Calculated properties

When Mg2Cr5C3 [I4/mmm] is calculated with DFT-r2SCAN, the largest atomic moment is 1.71 μB, the magnetisation is 0.00 T, the size of the spin polarisation at Fermi level is 0.00 % and the lead of parallel spins over the best other order is -37 meV per magnetic atom.